Computed values

the aqueous reaction H2O + SiH(OH)(SiH3)2 → SiH(OH)2(SiH3) + SiH4, undissociated molecules at 1 mol/L in pure water, no explicit solvent
functional: r2SCAN-D4/SMD//B3LYP-D4
remark: checked against only a few measurements
ΔG of reaction (25 °C): -100.7 kJ/mol